DFT results

| crystal | symmetry | system | functional | remark | result |
|---|---|---|---|---|---|
| vacant O site with F introduced at the defect near the boundary between Si$_{4}$O$_{5}$N$_{2}$ and (001)-oriented Si | - | 0.6 Å from interface 1 on the amorphous Si$_{4}$O$_{5}$N$_{2}$ side | HSE06 | one site in one model; not checked against measurements | E$_{b}$(F) at constant q = +1 (vs. free F atom, E$_{b}$ > 0 means bound) 6.77 eV; E$_{b}$(F) at constant q = 0 (vs. free F atom, E$_{b}$ > 0 means bound) 5.70 eV; E$_{b}$(F) at constant q = -1 (vs. free F atom, E$_{b}$ > 0 means bound) 6.72 eV; fluorine binding energy referenced to the free atom for a Fermi level at the silicon valence band edge (positive when bound) 6.15 eV; fluorine binding energy referenced to the free atom for a Fermi level in the middle of the silicon band gap (positive when bound) 5.70 eV; binding energy referenced to a single F atom in vacuum (n-type limit with E$_{F}$ at the Si CBM, positive for exothermic binding) 6.23 eV |
| an N vacancy near the interface of Al2SiO5 on GaN(0001) | - | 1.5 Å into the GaN from interface 1, the Ga face, (0001), of GaN against Al2SiO5, at a site bonded to 4 Ga, Fermi level at the VBM of GaN, against N2 molecules | HSE06 | one site in one model; a charge may be bound only by the small cell; not checked against measurements | formation energy (q = -2) 11.10 eV |
| a shorted capacitor of polar (Pca21) HfO2 (001) between W(110) electrodes | - | 8 cation planes thick, bcc W strained to fit the film, abrupt single-domain model, polarization counted from cubic fluorite, with 1/2 O removed and 1/2 N added for each outermost cation at its top interface, polarized away from the top interface, planes counted from the interface that the polarization points away from | r2SCAN+rVV10 | not checked against measurements | avg. cation Bader charge, cation plane no. 1 2.44 e; avg. cation Bader charge, cation plane no. 2 2.65 e; avg. cation Bader charge, cation plane no. 3 2.65 e; avg. cation Bader charge, cation plane no. 4 2.65 e; avg. cation Bader charge, cation plane no. 5 2.66 e; avg. cation Bader charge, cation plane no. 6 2.66 e |
| amorphous Ga-Zn-O with Ga:Zn = 1:1 | - | O atom (bonded to 2 Ga and 1 Zn; 3.11 Å from the defect) at an O vacancy (charge 0; the missing O was bonded to 1 Ga and 2 Zn; nearest metals Ga at 1.5 Å, Zn at 1.8 Å, Zn at 2.1 Å, Ga at 2.8 Å and Ga at 3.3 Å) | r2SCAN | such values missed their lab check; a learned potential made the glass | NQCC C_Q for ¹⁷O 4.97 MHz; EFG asymmetry parameter η 0.72 |
| amorphous Ga-Zn-O with Ga:Zn = 1:2 | - | Zn atom (bonded to 4 O; 3.40 Å from the defect) at interstitial H (charge -1; as a hydroxyl; nearest metals Zn at 2.4 Å, Zn at 2.4 Å, Zn at 2.4 Å, Zn at 2.7 Å and Ga at 2.9 Å) | HSE06 on r2SCAN geometries | such values missed their lab check; a learned potential made the glass; it may ionize in a larger cell; metals trap two of the electrons, and in HSE06 such forms are almost never as stable as charge +1; includes a lasting rearrangement of the glass | ⁶⁷Zn NMR quadrupolar coupling parameter C_Q 14.5 MHz |
| reaction Ru(tmm)(CO)3* → Ru(CH2C(CH)CH2)(CO)3* + H* on Al/Ru-terminated RuAl(110) | - | tmm: trimethylenemethane | harmonic transition-state theory on rev-vdW-DF2 | this method missed its lab check on barriers; a pose with a barely broken bond is lower | log10 of the forward rate constant in s⁻¹ at 200 °C 10.9; log10 of the forward rate constant in s⁻¹ at 300 °C 11.3; log10 of the forward rate constant in s⁻¹ at 400 °C 11.5 |
| hexagonal wurtzite AlN with a cation-site Si fraction of 4.17% and an anion-site C fraction of 4.17% | - | zero stress, one Al$_{46}$Si$_{2}$C$_{2}$N$_{46}$ SQS supercell, coherent switching path through the planar layered-hexagonal structure | r2SCAN+rVV10 | this method missed its lab check; real films switch at far lower fields | homogeneous-switching coercive field from the path's steepest slope, forward 32.0 MV/cm; intrinsic switching field from the maximum slope of the energy path, backward 32.6 MV/cm |
| gaseous Sr(C17H29)2(thf) (C17H29 has SMILES CC(C)(C)c1cc(C(C)(C)C)[c-](C(C)(C)C)c1) | - | from the crystalline phase in P21/c with Z$_{prim}$ = 4, hypothetical structure borrowing the Ba analogue's packing | rev-vdW-DF2 | - | total dipole moment μ$_{tot}$ 6.00 D; d$_{avg}$(Sr–O) 2.606 Å; d$_{avg}$(Sr–C) 2.857 Å |
| amorphous Ga-Zn oxide (Ga:Zn = 5:1) | - | Ga atom (with a share of the trapped electrons; neighbours O at 1.90, 1.91, 1.97 and 2.34 Å; nearest metal Ga at 2.65 Å; 1.53 Å from the defect) at an O vacancy (charge 0; the missing O was bonded to 3 Ga; nearest metals Ga at 1.5 Å, Ga at 1.6 Å, Ga at 2.2 Å, Ga at 3.1 Å and Zn at 3.5 Å) | HSE06 on r2SCAN geometries | such values missed their lab check; a learned potential made the glass | NQCC C_Q for Ga-71 20.4 MHz; EFG asymmetry parameter η 0.56 |
| GaN (gallium nitride) | - | beryllium substitutional on gallium, charge 0, spin 1/2, about C3v symmetry, nucleus: Ga with 4 N at 1.95 to 1.97 Å, 5.13 Å from the atom with the most spin, mean of 3 alike | PBEsol on HSE06 geometries | - | ⁶⁹Ga quadrupole coupling constant 2.72 MHz; integrated spin magnetization in the atom's Voronoi volume 0.002 electrons |
| rutile germanium dioxide | P4$_{2}$/mnm | yttrium substitutional on germanium, charge +1, S = 1, approximately C2v symmetry | DD-PBE0 on HSE06 geometries | - | spin population summed over all Ge atoms -0.04 electrons; spin population summed over all O atoms 2.05 electrons; spin population summed over all Y atoms -0.01 electrons |
| m-HfO$_{2}$($\bar{1}$11) (clean) | - | reaction GaEt3 → GaEt2* + Et* (dissociative adsorption), slab model with a 1.31 nm² lateral cell | ωB97M-V//r2SCAN+rVV10 | r2SCAN+rVV10 missed its lab check on barriers; a lower path may exist | ΔE‡ (from the adsorbed state) 0.52 eV; E$_{TS}$ relative to separated reactants -1.43 eV; reverse barrier height E$_{b}$,rev 0.06 eV; overall reaction barrier, maximum energy rise from any state to a subsequent state 0.52 eV |
| the intermediate in the aqueous oxidation of the Si-H bond of SiH(GeH3)2-H (a cluster model of SiGe) by H2O2 with F⁻ | - | 3 further explicit waters, etchant at 1 mol/L, its parts already together, multistep oxidation; at this point: adduct | ωB97M-V/SMD//B3LYP-D4 | - | Wiberg bond index (WBI) for the Si-H bond to the departing group 0.90; intrinsic atomic orbital (IAO) charge on the Si center 0.56 e; leaving H atom charge (IAO) -0.17 e; WBI(Si–O, new bond) 0.35 |
| Hf diffusion along the coincidence interface of Rh(111) with Ti-terminated TiN(111) | - | matched at 16:13 surface cells, rotated by 13.9°, TiN strained by -0.4% and -0.4% | r2SCAN | this method missed its lab check; an idealized interface; metastable, as the host can rebuild around the defect | diffusion barrier of the Hf_RhV_Rh pair along [$\bar{1}$01] 1.92 eV; diffusion barrier of the Hf_RhV_Rh pair along [1$\bar{2}$1] 1.92 eV |
| Ir(111) covered by a quarter monolayer of fcc-hollow O in a (2×2) structure | - | band of the bend of CH bonded to two C and Pt (mixed with the bend of CH bonded to two C, Ir and Pt; the 2nd highest in wavenumber of 6 such; one mode per cell) at the reacting site after the step Pt(MeCp)Me3 → C9H15Pt* + H* (Pt(MeCp)Me3 dissociates at a C-H bond of the ring's methyl), computational cell 1.0 nm² in area | PBEsol | not checked against measurements; the product may have lower forms | per-cell infrared absorption intensity for light polarized normal to the surface 0.3 km/mol |
| CdTe (cadmium telluride) | - | vacancy on the cadmium sublattice, net magnetization 1 μB (q = -1), 0 μB (q = -2) | HSE06 | one charge is never the lowest (negative U); such values missed their lab check | ħΩ (charge -1, -1/-2 configuration coordinate) 6 meV; Franck–Condon shift d$_{FC}$ in charge state -2, from the geometry of charge state -1 0.27 eV; Huang-Rhys parameter for charge state -2, from the relaxed geometry of charge state -1 33; ħΩ (charge -2, -1/-2 configuration coordinate) 7 meV; emission bandwidth at 0 K for electron capture by a center of charge -1 0.13 eV |
| Ta(CH$_{3}$OH)(CH$_{3}$O)$_{3}$(NH)* dissociation into Ta(CH$_{3}$O)$_{3}$(NH)* + CH$_{3}$OH* on the nitrogen-terminated (10$\bar{1}$1) surface of ε-TaN | - | - | harmonic transition-state theory on optB88-vdW//rev-vdW-DF2 | the same calculation in rev-vdW-DF2 missed its lab check on barriers | log10 of the forward rate constant in s⁻¹ at 200 °C 10.0; log10 of the forward rate constant in s⁻¹ at 300 °C 10.6; log10 of the forward rate constant in s⁻¹ at 400 °C 11.0; log10 of the site-normalized backward rate constant in s⁻¹ at unit coverages, 300 °C 1.7 |
| Si (silicon) | - | complex formed by a chromium interstitial defect and substitutional gold, charge +1, spin 1, about C3v symmetry, nucleus: Si with 4 Si at 2.34 to 2.41 Å and 1 Cr at 2.50 Å, 2.5 Å from the atom with the most spin, mean of 3 alike | HSE06 | may be spin-contaminated | integrated spin magnetization in the atom's Voronoi volume 0.030 electrons; PAW-sphere s spin population of the atom -0.005 electrons; PAW-sphere p spin population of the atom -0.005 electrons; d-projected spin magnetization within the atom's PAW sphere 0.005 electrons |
| MgO (magnesium oxide) | - | titanium substitutional on magnesium, net magnetization 1 μB (q = +1), 2 μB (q = 0) | r2SCAN | such values missed their lab check | Franck–Condon shift d$_{FC}$ in charge state +1, from the geometry of charge state 0 1.25 eV; Huang-Rhys parameter for charge state +1, from the relaxed geometry of charge state 0 16; ħΩ (charge +1, +1/0 configuration coordinate) 76 meV; Franck–Condon shift d$_{FC}$ in charge state 0, from the geometry of charge state +1 1.25 eV; Huang-Rhys parameter for charge state 0, from the relaxed geometry of charge state +1 16; ħΩ (charge 0, +1/0 configuration coordinate) 75 meV |
| H-passivated Ge(111) surface with one H per top-layer Ge | - | ordered monolayer of the alkene C10H20 (Ge-H* + R-CH=CH2 → Ge-CH2CH2R*, R = octyl), areal density 3.61 nm⁻², 1-molecule supercell | rev-vdW-DF2 | this kind of calculation missed its lab check | monolayer thickness d between the uppermost atoms of the uncoated substrate and of the molecules, neglecting H 9.2 Å |
| the gas-phase dissociative ionization e⁻ + SiH3(NMe2) → SiH3 + NMe2⁺ (rearranged) + 2 e⁻ | - | - | PBE0-D3(BJ)//ωB97X-D3(BJ) | not checked against measurements | thermochemical threshold E$_{th}$(0 K) 9.49 eV |
| amorphous In-Zn-O with In:Zn = 1:2 | - | O atom (bonded to 3 Zn at 1.91 to 2.00 Å), sample 4, generated by quenching, no defect introduced | r2SCAN | such values missed their lab check; a learned potential made the glass | NQCC C_Q for ¹⁷O 1.96 MHz; EFG asymmetry parameter η 0.43 |
| monoclinic ZrO2 | P21/c | Ga on Zr's site next to Y on Zr's site, charge -2, atom: Y with 7 O at 2.17 to 2.41 Å, part of the defect | HSE06 ΔSCF on r2SCAN geometries | such values missed their lab check, which had only other elements | Y 3d core-level shift with respect to Y_Zr in the -1 charge state 0.04 eV |
| amorphous In-Ga-O with In:Ga = 1:1 | - | O atom (bonded to 1 In and 2 Ga at 1.85 to 2.11 Å), sample 8, generated by quenching, no defect introduced | HSE06 on r2SCAN geometries | such values missed their lab check; a learned potential made the glass | NQCC C_Q for ¹⁷O 6.42 MHz |